First-principles data

Task: estimate the r²SCAN+U result for a CoO8Se2Sr(10-14) slab (R-3) (terminated by O over O and O).
Answer: isotropic surface stress f (tensile positive) 0.7 N/m

Task: estimate the r²SCAN with HSE06 band edges result for interstitial H in chalcopyrite InGaP2 (I-42d).
Answer: (+1/−1) transition level above the valence band 1.29 eV and (+1/−1) transition level below the conduction band 0.67 eV

Q: What does HSE give for Au vacancy in BaAuSF (Cmme)?
A: The (0/−1) acceptor level above the valence band is 0.05 eV and the (0/−1) acceptor level below the conduction band is 2.31 eV.

Task: estimate the HSE result for Se vacancy in In6Se7 (P21/m) (site 2e at 0.16 0.25 0.49).
Answer: (+2/+1) double donor level above the valence band 0.29 eV, (+2/+1) double donor level below the conduction band 0.01 eV, (+1/0) donor level above the valence band 0.31 eV and (+1/0) donor level below the conduction band 0.00 eV

Q: What does HSE give for the point defect V_O in CaGe2O5 (Pbam) (site 4f at 0 0.5 0.29) (remark: further charges may be stable)?
A: The (+2/0) transition level above the valence band is 3.71 eV and the (+2/0) transition level below the conduction band is 1.17 eV.

Q: What does r²SCAN give for H_i-V_O in beta-gallia (remark: the atom fills the vacancy)?
A: The (+3/+1) transition level above the valence band is 1.29 eV.

Task: estimate the r²SCAN result for BaAl2O(BO3)2 (R32).
Answer: formation energy -3.06 eV per atom

Q: What does r²SCAN+rVV10 with HSE06 band edges give for the point defect Mn_In in As4HgIn4Se (R3m) (site 3a at 0 0 0.6)?
A: The number of unpaired spins in charge state 0 is 4 and the number of unpaired spins in charge state -1 is 5.

Task: estimate the r²SCAN+rVV10 with HSE06 band edges result for the point defect Ti_Nb in K3NbSe4 (Pnma) (in the growth that favours it most) (remark: further charges may be stable).
Answer: defect formation energy at the valence band maximum (q = +1) 0.61 eV, defect formation energy at the valence band maximum (q = 0) 0.34 eV and defect formation energy at the valence band maximum (q = -1) 1.31 eV

Task: estimate the r²SCAN+U result for a Ca2MnO8Ta2(100) slab (C2/c) (terminated by a half layer of Mn over O, from the bulk band edges).
Answer: ionization potential (IP) 5.23 eV

Q: What does r²SCAN give for a Ge3Ru2Tb3(001) slab (Cmcm) (terminated by TbGe over Tb and, on the other side, terminated by Tb over Ru)?
A: The average surface energy of the two slab faces is 1.34 J/m² and the half the trace of the mean surface stress tensor (tensile positive) is 1.1 N/m.

Task: estimate the HSE result for a melilite-type Ba2FeGe2O7(101) slab (terminated by O over Ba, 2 O, Ge and FeO, from the bulk band edges).
Answer: E_vac − E_CBM 1.49 eV